Computed values

Compound & System & Functional & Isotropic ¹³C hyperfine coupling a [MHz] & Axial ¹³C hyperfine coupling b (A∥ = a + 2b) [MHz] & Net spin on the atom (in its Voronoi cell) [electrons] \\
\hline
zinc-blende SiC & C–vacancy complex (C_Si–Vac_Si), 3C polytype, charge -1, spin 3/2, about Cs symmetry, nucleus: C with 1 C at 1.67 Å and 3 Si at 1.91 to 1.93 Å, 2.55 Å from the atom with the most spin & PBEsol on HSE06 geometries & 15.2 & 1.63 & 0.048 \\
cubic diamond (C) & Rh on a lattice site (Rh_C), charge 0, spin 1/2, about C3v symmetry, nucleus: C with 4 C at 1.52 to 1.55 Å, 2.26 Å from the atom with the most spin, mean of 3 alike & DD-PBE0 on HSE06 geometries & 38.0 & 3.07 & 0.028 \\